DFT results

antipolar Pbca ZrO2 (100) slab in vacuum (6 cation layers), indexing cell 10.1 Å × 5.3 Å × 5.1 Å, H2O uptake of 2 per 27 Å² per side by r2SCAN on r2SCAN+rVV10 geometries (remark: the same calculation in r2SCAN+rVV10 missed its lab check; the bare film is only metastable) → [E(slab + n H2O) − E(bare slab) − n E(H2O)]/n -1.682 eV